Formula; Space group; Case; Functional; Remark; Result
Na2InAlSe2S2; C2, No. 5; -; r2SCAN; -; "orientationally averaged effective hole mass (harmonic average) 0.713 m0; highest Γ-point phonon frequency of the simulation cell 444.7 cm⁻¹; alloy formation enthalpy from the I-4 parent compounds Na2InAlSe4 and Na2InAlS4 2.380 meV atom⁻¹"
KNaYScS4; P2/m, No. 10; -; r2SCAN+D3(BJ); -; orientationally averaged effective hole mass (harmonic average) 0.546 m0
BaCaBO3F; P-6, No. 174; -; r2SCAN; -; orientationally averaged effective hole mass (harmonic average) 1.765 m0
CdIn2SnO6; R-3, No. 148; -; SCAN; doubtful; orientationally averaged effective hole mass (harmonic average) 1.680 m0
TlAg2InCl6; R-3, No. 148; -; r2SCAN; doubtful; orientationally averaged effective hole mass (harmonic average) 2.502 m0
KCaClBr2; Cmcm, No. 63; -; HSE06; -; "orientationally averaged effective hole mass (harmonic average) 1.377 m0; Hill shear modulus 10.32 GPa; isotropic Young's modulus in the Voigt–Reuss–Hill (VRH) scheme 26.37 GPa; isotropic Poisson ratio (VRH) 0.277; longitudinal sound velocity v_l (polycrystalline) 3.397 km s⁻¹; aggregate shear-wave velocity V_S 1.886 km s⁻¹"
Ra2ZnF6; P-3m1, No. 164; -; r2SCAN+D3(BJ)-ATM; doubtful; orientationally averaged effective hole mass (harmonic average) 3.829 m0
Sr6Te5Se; C2/m, No. 12; -; r2SCAN+D3(BJ)-ATM; -; orientationally averaged effective hole mass (harmonic average) 0.395 m0
SiBiSe3; R-3, No. 148; -; r2SCAN+rVV10; -; orientationally averaged effective hole mass (harmonic average) 0.506 m0
SnGeSi2O8; P2/m, No. 10; -; PBEsol; -; "orientationally averaged effective hole mass (harmonic average) 1.306 m0; Hill shear modulus 145.7 GPa; isotropic Young's modulus in the Voigt–Reuss–Hill (VRH) scheme 366.3 GPa; isotropic Poisson ratio (VRH) 0.257; longitudinal sound velocity v_l (polycrystalline) 8.919 km s⁻¹"
Pb2MnTeO6; Fm-3m; -; PBEsol+U; "not the ground state; doubtful"; orientationally averaged effective hole mass (harmonic average) 0.666 m0
MgCdHgTe3; Cm, No. 8; -; r2SCAN; -; orientationally averaged effective hole mass (harmonic average) 0.254 m0
Ba2SiF8; C2/m; -; r2SCAN; doubtful; orientationally averaged effective hole mass (harmonic average) 2.749 m0
NaMgZnBO3Br2; R3; -; PBEsol; doubtful; orientationally averaged effective hole mass (harmonic average) 3.022 m0
Zr2PtS3Se3; P3m1, No. 156; -; r2SCAN+rVV10; -; orientationally averaged effective hole mass (harmonic average) 0.970 m0
Hf2TiSiC4; P3m1, No. 156; -; GLLB-SC; doubtful; orientationally averaged effective hole mass (harmonic average) 3.573 m0
BeMgZn2Te4; P-42m, No. 111; -; r2SCAN+D3(BJ)-ATM; -; "orientationally averaged effective hole mass (harmonic average) 0.434 m0; highest Γ-point phonon frequency of the simulation cell 411.0 cm⁻¹; alloy formation enthalpy from the P-43m parent compounds BeZn3Te4 and BeMg3Te4 13.79 meV atom⁻¹"
Li2AgBiS4; I-42m; -; PBEsol; -; "orientationally averaged effective hole mass (harmonic average) 0.313 m0; Hill shear modulus 11.17 GPa; isotropic Young's modulus in the Voigt–Reuss–Hill (VRH) scheme 30.49 GPa; elastic constant C11 51.07 GPa; elastic constant C12 41.87 GPa"
Zr2S3Se; C2/m, No. 12; -; r2SCAN+D3(BJ)-ATM; -; orientationally averaged effective hole mass (harmonic average) 0.361 m0
K4Na2PAs; P-6m2, No. 187; -; r2SCAN; -; orientationally averaged effective hole mass (harmonic average) 0.901 m0
ScAlN2; R3m, No. 160; under 16 GPa; LDA; doubtful; orientationally averaged effective hole mass (harmonic average) 3.271 m0
MoWO6; P-1, No. 2; -; HSE06; doubtful; orientationally averaged effective hole mass (harmonic average) 1.866 m0
Sc2YGaN4; C2/m, No. 12; -; PBEsol; -; "orientationally averaged effective hole mass (harmonic average) 0.436 m0; Hill shear modulus 113.8 GPa; isotropic Young's modulus in the Voigt–Reuss–Hill (VRH) scheme 285.1 GPa; isotropic Poisson ratio (VRH) 0.253; longitudinal sound velocity v_l (polycrystalline) 7.953 km s⁻¹"
ZnInAlTe4; I-4, No. 82; -; optB88-vdW; -; "orientationally averaged effective hole mass (harmonic average) 0.231 m0; Hill shear modulus 17.48 GPa; isotropic Young's modulus in the Voigt–Reuss–Hill (VRH) scheme 43.81 GPa; elastic constant C11 43.67 GPa; elastic constant C12 17.90 GPa"